| Formula | Symmetry | Theory | Result |
|---|---|---|---|
| TiS | P63/mmc | r2SCAN | number of electrons in occupied 3d states per Ti atom 3.1; centroid of the occupied Ti 3d PDOS (E$_{F}$ = 0) -2.57 eV; number of electrons in occupied 3p states per S atom 4.6; centroid of the occupied S 3p PDOS (E$_{F}$ = 0) -5.50 eV |
| barium zinc silicide (Ba$_{2}$ZnSi) | Amm2, #38 | r2SCAN | average volume per atom 33.9 A^3/atom |
| Ti4W2Ge5 | Ibam | r2SCAN | bare conduction-electron plasma energy E$_{p}$ 2.39 eV; lowest principal unscreened plasma frequency 1.84 eV; lowest plasmon energy 19.84 eV; percentage of solar radiation absorbed by an opaque slab 45 %; luminous transmittance of a 10 nm thick film 24 %; width of the photon-energy range with hyperbolic dispersion 0.00 eV |
| Cs5AgAs2 | R-3m | r²SCAN with spin–orbit coupling | valence-band spin splitting Δ$_{v}$ 0.00 meV; spin-splitting parameter α of the valence band 0.00 eV Å; conduction band spin-splitting energy 0.00 meV; spin-splitting coefficient α$_{CB}$ 0.00 eV Å |
| lanthanum nickel gallium selenide (La$_{2}$NiGaSe$_{5}$) | Cmc2$_{1}$, #36 | r2SCAN | splitting between the top valence band and the next same-spin band 0.01 eV |
| TiV$_{4}$Mo$_{3}$ intermetallic | P4/mmm, #123 | r2SCAN | Ti 3d PDOS at E$_{F}$ (states/eV/Ti atom) 1.06; V 3d PDOS at E$_{F}$ (states/eV/V atom) 0.97; Mo 4d PDOS at E$_{F}$ (states/eV/Mo atom) 0.49 |
| Rb2Pu3O8(SeO3)2 | P-1 | r2SCAN | absolute value of the spin moment μ$_{S}$ at the Pu site (SOC included) 1.54 μ_B; net spin moment with SOC 5.61 μB per formula unit |
| KTlPuBr6 | P-31c | r²SCAN+U | number of electrons in occupied 5f states per Pu atom 4.9; occupied Pu 5f band centre relative to the VBM -2.10 eV; number of electrons in occupied 4p states per Br atom 5.3; occupied Br 4p band centre relative to the VBM -1.52 eV |
| cerium nickel nitride (Ce$_{2}$NiN$_{2}$) | I4/mmm, #139 | r2SCAN | net spin moment 0.00 Bohr magnetons per atom |
| YMgAl intermetallic | Imma, #74 | r2SCAN | real permittivity ε′ at 633 nm -3.3; imaginary permittivity ε″ at 633 nm 21 |
| silver vanadium sulfide (AgV$_{4}$S$_{8}$) | F$\bar{4}$3m, #216 | r2SCAN | real permittivity ε′ at 633 nm 3.5; imaginary permittivity ε″ at 633 nm 11 |
| Ba$_{8}$As$_{5}$Cl | I$\bar{4}$, #82 | HSE06 | theoretical smallest direct band-gap energy E$_{g}$,dir 1.66 eV; bandgap calculated with spin–orbit coupling (SOC) 1.59 eV |